Calculated properties

ferroelectric orthorhombic (Pca2_1) Hf0.5Zr0.5O2(111) sandwiched between short-circuited Rh(111) electrodes (6 cation planes thick, ordered alloy, fcc Rh strained to fit the film, abrupt single-domain model, polarization counted from cubic fluorite, with 1 O removed for each outermost cation at its top interface, polarized away from the top interface, at the interface that the polarization points away from) was studied in r²SCAN+rVV10 (remark: not checked against measurements), where its areal density of Zr(film)–Rh(electrode) contacts equals 19.9 per nm², its closest Zr(film)···Rh(electrode) contact equals 2.51 angstrom and its average Zr(film)–Rh(electrode) bond length equals 3.08 angstrom.